{"compound": "gallium arsenide", "system": "O substituting for As complexed with interstitial H, charge +1, spin 1/2, about Cs symmetry, nucleus: As with 4 Ga at 2.45 Å, 6.09 Å from the atom with the most spin, mean of 2 alike", "method": "DD-PBE0 on HSE06 geometries", "remark": "this charge is never the stable one", "atomic spin population (Voronoi partitioning) [electrons]": 0.018}
{"compound": "HfO2", "space_group": "Pca21", "system": "Y on Hf's site next to Zr on Hf's site, charge 0, spin 1/2, about C1 symmetry, nucleus: Y with 7 O at 2.15 to 2.43 Å, part of the defect, 4.67 Å from the atom with the most spin", "method": "HSE", "remark": "the electron may be partly the host's own", "atomic spin population (Voronoi partitioning) [electrons]": 0.004, "Np↑ − Np↓ in the atom's PAW sphere [electrons]": 0.006, "integrated d spin density inside the atomic PAW sphere [electrons]": 0.001, "f-orbital spin population in the atom's PAW sphere [electrons]": 0.002}
{"compound": "β-silicon nitride", "system": "C substituting for Si complexed with Hf substituting for Si, charge -1, spin 1/2, about Cs symmetry, nucleus: Si with 4 N at 1.69 to 1.73 Å, 2.68 Å from the atom with the most spin", "method": "HSE", "atomic spin population (Voronoi partitioning) [electrons]": 0.026, "integrated s spin density inside the atomic PAW sphere [electrons]": 0.010, "Np↑ − Np↓ in the atom's PAW sphere [electrons]": 0.016, "integrated d spin density inside the atomic PAW sphere [electrons]": 0.001}
{"compound": "wurtzite AlN", "space_group": "P63mc", "system": "Tc on Al's site, charge +2, spin 1, about C3v symmetry, nucleus: Tc with 4 N at 1.89 to 1.94 Å, part of the defect and with the most spin", "method": "HSE", "atomic spin population (Voronoi partitioning) [electrons]": 1.476, "integrated s spin density inside the atomic PAW sphere [electrons]": 0.007, "Np↑ − Np↓ in the atom's PAW sphere [electrons]": -0.005, "integrated d spin density inside the atomic PAW sphere [electrons]": 1.410, "f-orbital spin population in the atom's PAW sphere [electrons]": -0.001}
{"compound": "3C-SiC", "space_group": "F-43m", "system": "interstitial Si, 3C polytype, charge +2, spin 1, about C3v symmetry, nucleus: C with 4 Si at 1.88 to 1.89 Å, 5.67 Å from the atom with the most spin, mean of 9 alike", "method": "r²SCAN on HSE06 geometries", "remark": "the ground state is unsure; the cell is far too small for this state", "atomic spin population (Voronoi partitioning) [electrons]": 0.004}
{"compound": "HZO", "space_group": "#7", "system": "F substituting for O complexed with N substituting for O, polar orthorhombic phase, Hf and Zr in alternate (001) planes, charge +1, spin 1/2, on the O site with 1 Hf and 2 Zr at a mean 2.11 Å and the O site with 2 Hf and 1 Zr at a mean 2.11 Å, about C1 symmetry, nucleus: Hf with 5 O at 2.04 to 2.20 Å, 1 N at 2.17 Å and 1 F at 2.31 Å, 2.17 Å from the atom with the most spin", "method": "DD-PBE0 on HSE06 geometries", "remark": "this charge is never the stable one", "atomic spin population (Voronoi partitioning) [electrons]": -0.007}
{"compound": "cubic yttrium oxide", "system": "N substituting for O complexed with an Y vacancy defect, charge -1, spin 1/2, on the Y site with 6 O at a mean 2.28 Å, about C1 symmetry, nucleus: Y with 5 O at 2.14 to 2.29 Å, 3.48 Å from the atom with the most spin", "method": "DD-PBE0 on HSE06 geometries", "remark": "this charge is never the stable one", "atomic spin population (Voronoi partitioning) [electrons]": 0.005}
{"compound": "monoclinic ZrO2", "space_group": "P21/c", "system": "Pt on Zr's site, charge -3, spin 1/2, about C1 symmetry, nucleus: Zr with 7 O at 2.08 to 2.31 Å and 1 Pt at 2.79 Å, 2.79 Å from the atom with the most spin", "method": "r²SCAN on HSE06 geometries", "remark": "this charge is never the stable one", "atomic spin population (Voronoi partitioning) [electrons]": 0.006}
{"compound": "hexagonal lanthanum oxide", "space_group": "#164", "system": "Zn substituting for La, charge +1, spin 1, about Cs symmetry, nucleus: La with 7 O at 2.34 to 2.77 Å, 2.76 Å from the atom with the most spin", "method": "DD-PBE0 on HSE06 geometries", "remark": "a lower, rearranged state exists", "atomic spin population (Voronoi partitioning) [electrons]": -0.010}
{"compound": "diamond cubic Si", "space_group": "Fd-3m", "system": "B on Si's site next to Te on Si's site, charge 0, spin 1/2, about Cs symmetry, nucleus: Si with 4 Si at 2.35 to 2.36 Å, 5.78 Å from the atom with the most spin, mean of 4 alike", "method": "DD-PBE0 on HSE06 geometries", "remark": "the cell is far too small for this state; sensitive to the k-mesh", "atomic spin population (Voronoi partitioning) [electrons]": 0.005}
{"compound": "zinc-blende SiGe", "space_group": "F-43m", "system": "interstitial Co, an ordered alloy, charge 0, spin 3/2, about Td symmetry, nucleus: Co with 4 Si at 2.44 to 2.45 Å and 6 Ge at 2.80 to 2.81 Å, part of the defect and with the most spin", "method": "DD-PBE0 on HSE06 geometries", "atomic spin population (Voronoi partitioning) [electrons]": 1.765}
{"compound": "tetragonal rutile tin dioxide", "system": "In substituting for Sn complexed with N substituting for O, charge +3, spin 1/2, about C1 symmetry, nucleus: Sn with 6 O at 2.01 to 2.16 Å, 3.18 Å from the atom with the most spin", "method": "DD-PBE0 on HSE06 geometries", "atomic spin population (Voronoi partitioning) [electrons]": 0.001}